First-principles data

The etch step *W + *Cl → WCl(g) (the W is an adatom, and takes Cl from the terrace) on (110) surface of tungsten carrying 0.9 Cl per nm² on the terrace (1.13 nm² supercell) was studied in r2SCAN+rVV10, where its W-Cl separation at the saddle point (bond formed in the reaction) equals 2.88 Å, its W-Cl distance at the transition state, a bond that the reaction breaks, shorter of two equals 3.59 Å, its W-Cl interatomic distance at the saddle point, longer of two bonds the reaction breaks equals 4.47 Å and its lower-bound estimate of the imaginary harmonic frequency at the transition state equals 122 cm-1.